r2SCAN+D3(BJ) predicts that BiSbSe₂Te in P2₁/m (pressure: 2 GPa) has a longest distance from Sb to its first shell of neighbours of 2.755 Å and a change in volume of -5.271 %.
r2SCAN gives CaCd₂Te₅Zn₂ in R3m a mean electron mass of 0.12 electron masses.
PBEsol predicts that GeNa₂S₃TeZn in Cm has a volume of 24 Å³ per atom.
r2SCAN predicts that Hg3TeS2 in C2 (on the lattice of Cd3TeS2) (remark: without LO-TO splitting) has a top optical phonon of 325 cm⁻¹.
HISS+SOC predicts that ordered Ba₀.₅Sr₀.₅SO₄ in R3̄ has a calculated band gap of 9.0 eV.
HSE06 predicts that ordered In₀.₄Al₀.₆As in I4̄m2 (pressure: 2 GPa) has a calculated band gap of 1.9 eV.
optB88-vdW gives Pb₃Si₅ in R3m a density of states within about 0.2 eV of the Fermi level of 0.089 states/eV per atom.
rVV10 gives Hf₄PtS₆Se₄ in P3m1 an energy of formation of -1.3 eV per atom.
PET-OMAD-S (machine-learned potential) predicts that K2Mg2SbP in P21/m (2 + 2 superlattice) has a mean lattice thermal conductivity at 300 K of 2.014 W/(m K) and a mean lattice thermal conductivity at 300 K with a single isotope of each element of 2.033 W/(m K).
MACE-MPA-0 (machine-learned potential) predicts that Lu4Ti2MgZnN2 in I4/mmm has an elastic constant C44 of 69.61 GPa, a Poisson's ratio (Hill average) of 0.250, a longitudinal speed of sound in a polycrystal of 4.723 km/s, a transverse speed of sound in a polycrystal of 2.726 km/s and an elastic Debye temperature of 341.3 K.
N12-SX predicts that Mg2CdZnTe4 in P-4m2 (+2% biaxial strain in the (110) plane) has a calculated band gap of 2.3 eV.
AM05 gives ilmenite-type GeMgO₃ in R3̄ (-3% axial strain in the [0001] direction) an energy relative to the unstrained cell of 7.767 meV/atom and a uniaxial stress, positive in tension of -8.090 GPa.
PBEsol gives MgYAu2Ga2 in P-3m1 an elastic constant C33 of 92.78 GPa, an elastic constant C44 of 30.88 GPa, a Drude plasma energy (mean over directions) of 6.002 eV, a Drude plasma energy (in the basal plane) of 5.741 eV, a Drude plasma energy (along c) of 6.491 eV and a resistivity times mean free path, ρλ (mean over directions) of 10.65 10⁻¹⁶ Ω m².
optB88-vdW gives InGa2B2Sb5 in R3m (at 1.5 GPa) a calculated band gap of 0.0 eV.
PBEsol predicts that Al₂C₂Ca in P3̄m1 has an energy of formation of -0.3 eV per atom.
r2SCAN predicts that GeO₃Zn ilmenite has a density of 6.264 g/cm³, a mean distance to the nearest neighbour of 1.896 Å, a lattice constant a of 4.966 Å, a lattice constant c of 13.85 Å and a mean distance from the Ge site to its 6 nearest neighbours of 1.902 Å. Measurements on it find a = 4.957, c = 13.86 Å (ilmenite type, high-pressure phase).